Simulation summary

[DFT-PBEsol] Al3InAs4 on Ge7Sn at +1% strain, anion first: magnitude of the barrier strain = 1.09 %